Calculated properties

## NaMn₃S₆ (P-3m1)
r2SCAN results
bulk modulus: 33 GPa

## Y₄Zr₃O₁₂ (P-1)
r2SCAN results
bulk modulus: 171 GPa

## In4SbS8 (F-43m)
r²SCAN+rVV10 results
bulk modulus: 52 GPa

## BiZnO3 (R3)
r²SCAN+rVV10 results
bulk modulus: 137 GPa

## Ta₂O₃(TeO₃)₂ (P2₁/c)
r²SCAN+rVV10 results
bulk modulus: 50 GPa

## La₃AlS₆ (Cmc2₁)
r²SCAN+rVV10 results
bulk modulus: 64 GPa

## Mg₂WPt₉ (P4/mmm)
r2SCAN results
bulk modulus: 230 GPa

## CdZn₂Te₃ (Cc)
r2SCAN results
bulk modulus: 46 GPa

## Hf₃SiC₂ (P6₃/mmc)
r2SCAN results
bulk modulus: 190 GPa

## K₆PbSe₄ (P6₃mc)
r2SCAN results
bulk modulus: 17 GPa

## Y₃FeGe₃ (C2/m)
r2SCAN results
bulk modulus: 85 GPa

## CaMgZnAs₂ (P3m1)
r2SCAN results
bulk modulus: 59 GPa

## Ba₅Sb₃O (I4/mcm)
r²SCAN+rVV10 results
bulk modulus: 31 GPa

## SrLaFeSnO₆ (P2₁)
r²SCAN+U results
bulk modulus: 167 GPa

## Y4BiTe3 (Pm-3m)
r²SCAN+rVV10 results
bulk modulus: 67 GPa

## Mg2CdSe3 (Cmc21)
r²SCAN+rVV10 results
bulk modulus: 52 GPa